[PBEsol+D3(BJ)] SrLaAgSe3 (100) [P2_1/m, #11], 15.3 Å thick layer (remark: doubtful: it includes the strain energy of another functional's geometry): surface energy = 1.15 J/m²
[HSE12] ordered CuTe0.5Se1.5 (010) [Cc, #9], 17.1 Å thick layer (remark: doubtful: it includes the strain energy of another functional's geometry): surface energy = 0.19 J/m²
[PET-OMat-S (machine-learned potential)] MoCu4 [I4/mmm], (110) surface, 5.4 Å film: surface energy = 1.95 J/m²
[optB88-vdW] YAuSi (001) [Pnma, #62], 15.4 Å thick layer (remark: doubtful: it includes the strain energy of another functional's geometry): surface energy = 1.72 J/m²
[HSE06] Hf2ZrC2N (11-20) [P-3m1, #164], 4.9 Å thick layer (remark: doubtful: it includes the strain energy of another functional's geometry): surface energy = 3.77 J/m²
[MACE-MPA-0 (machine-learned potential)] TaRu5 (10-10) [P-62m, #189], 16.4 Å thick layer: surface energy = 2.83 J/m²
[HSEsol] Ca2Pb (100) [Pnma, #62], 11.0 Å thick layer (remark: doubtful: it includes the strain energy of another functional's geometry): surface energy = 0.66 J/m²
[HISS] Ag2In (100) [Pnma, #62], 11.9 Å thick layer (remark: doubtful: it includes the strain energy of another functional's geometry): surface energy = 0.85 J/m²